At the HSE06 on r2SCAN geometries level, an O atom (of a hydroxyl; neighbours Ga at 1.84 Å (which has 4 O), Zn at 2.00 Å (4 O); H at 0.982 Å; 0.98 Å from the defect) at interstitial H (charge +1; as a hydroxyl; nearest metals Ga at 2.3 Å, Zn at 2.6 Å, Zn at 2.8 Å, Ga at 3.3 Å and In at 3.5 Å) in low-density a-InGaZnO4 model with ρ = 5.24 g·cm⁻³ (remark: such values missed their lab check; a learned potential made the glass) shows an electric quadrupole coupling constant C_Q of the O-17 nucleus of 7.70 MHz and an asymmetry ηQ of the quadrupole coupling tensor of 0.50.